Q: What does DFT-PBEsol give for rock-salt CdO (partner: SrTiO3(001))?
A: The adhesion energy per unit area on SrTiO3(001) calculated with PBEsol is 1.07 J m-2.